First-principles data

## BaSrHfS₄ in #63
AK13 results
remark: doubtful
hole mass (harmonic mean over directions): 1.173 m_e

## PtSeBr in #12
DFT-PBEsol results
remark: doubtful
hole mass (harmonic mean over directions): 1.521 m_e

## InAl₇As₇P in #8, -3% biaxial strain in the (100) plane
DFT-PBEsol results
hole mass (harmonic mean over directions): 0.260 m_e
energy relative to the unstrained cell: 21.37 meV/atom
mean in-plane stress, positive in tension: -5.061 GPa

## KTlI2 in R-3m, at 8 GPa
vdW-DF-cx results
hole mass (harmonic mean over directions): 0.509 m_e

## CO₂ in #15
rVV10 results
remark: doubtful
hole mass (harmonic mean over directions): 2.947 m_e

## LiGaC₄N₄ in #215
SCAN+rVV10 results
hole mass (harmonic mean over directions): 3.145 m_e

## GaAl₇P₂As₆ in #6
HLE17 results
hole mass (harmonic mean over directions): 0.304 m_e

## LaTlSe₂ in #166
mBJ results
hole mass (harmonic mean over directions): 0.427 m_e

## CdClI in #11, +3.6% uniaxial strain along [001], other dimensions held
GLLB-SC results
remark: doubtful
hole mass (harmonic mean over directions): 0.785 m_e

## C₆Cl₄O₂ in #14, -0.75% biaxial strain in the (001) plane
HSE06+D3 results
remark: doubtful
hole mass (harmonic mean over directions): 2.868 m_e

## CsSr₂BiO₅ in #71
DFT-PBEsol results
remark: doubtful
hole mass (harmonic mean over directions): 1.754 m_e

## ZnTe in #181, -3% biaxial strain in the (10-10) plane, other dimensions held
DFT-PBEsol results
hole mass (harmonic mean over directions): 0.135 m_e
energy relative to the unstrained cell: 23.23 meV/atom
mean in-plane stress, positive in tension: -4.756 GPa
measured: unstrained ZnTe (F-43m): hole mass = 0.68 m_e